{"compound": "alpha-Al2O3", "space_group": "R-3c", "system": "interstitial Ru, net spin 1 μB at charge +3 and 0 μB at charge +2, in a metastable form at charge +3", "method": "HISS", "remark": "such barriers missed their lab check, and real ones can be far lower", "Marcus hole-capture barrier, q = +2 [eV]": 0.28}